DD-PBE0 on HSE06 geometries gives the nitrogen-phosphorus pair (N_O–P_Si) in low quartz (SiO2) (charge -1, spin 1/2, about C1 symmetry, nucleus: N with 1 P at 1.56 Å and 1 Si at 1.63 Å, part of the defect, 1.56 Å from the atom with the most spin) (remark: this charge is never the stable one) an isotropic ¹⁴N hfcc of 10.8 MHz, a dipolar hyperfine coupling T of ¹⁴N (A∥ = A_iso + 2T) of 2.60 MHz, a CQ(¹⁴N) of 2.33 MHz and a spin density integrated over the atom's Voronoi cell of 0.045 electrons.